Calculated properties

Ba2Ni2Cu in Immm / r²SCAN / net magnetization: 0.00 μ_B/atom
MnPt6Al5 in C2/m / r²SCAN / net magnetization: 0.00 μ_B/atom
YMnNiGe2 in I-4m2 / r²SCAN / net magnetization: 0.82 μ_B/atom
Cs3PaU2Se6 in C2/m / r2SCAN+rVV10 / net magnetization: 0.00 μ_B/atom
Ba2NiNbO6 in Fm-3m / r2SCAN+U / net magnetization: 0.10 μ_B/atom
Ag3F4 in I-42d / r²SCAN / net magnetization: 0.14 μ_B/atom
Ni7P4 in P-6m2 / r²SCAN / net magnetization: 0.00 μ_B/atom
Li2AgCaF8 in C2/m / r²SCAN / net magnetization: 0.00 μ_B/atom
Cs2Co3F8 in C2/m / r2SCAN+U / net magnetization: 0.69 μ_B/atom
K2NiF4 in I4/mmm / r2SCAN+U / net magnetization: 0.00 μ_B/atom
Pa3NpN7 in Cmcm / r²SCAN / net magnetization: 0.09 μ_B/atom
HfCrCo in Imma / r²SCAN / net magnetization: 0.00 μ_B/atom
PuNiIr in Imma / r²SCAN / net magnetization: 1.63 μ_B/atom
C10H8CoN2O6V2 in P-1 / r2SCAN+rVV10 / net magnetization: 0.00 μ_B/atom
B20 iron germanide / r²SCAN / net magnetization: 0.00 μ_B/atom [measured: saturation moment per atom = 0.5 μB (B20, bulk, field-saturated helimagnet)]
Na3AlF7 in P-1 / r²SCAN / net magnetization: 0.09 μ_B/atom
Y12Fe6Sn in Im-3 / r²SCAN / net magnetization: 0.47 μ_B/atom
ScZr2Pd3 in P4/mmm / r²SCAN / net magnetization: 0.00 μ_B/atom
Ti6ZnSb in P-6m2 / r²SCAN / net magnetization: 0.00 μ_B/atom
Cs2PuI2Cl2 in I4/mmm / r2SCAN+rVV10 / net magnetization: 0.86 μ_B/atom
Sc5ZrNi4 in P4/mmm / r²SCAN / net magnetization: 0.00 μ_B/atom
CrCoH in Pmma / r²SCAN / net magnetization: 0.00 μ_B/atom
MgRh2Bi2 in Pmmn / r²SCAN / net magnetization: 0.07 μ_B/atom
ZrCoRuSn in F-43m / r²SCAN / net magnetization: 0.00 μ_B/atom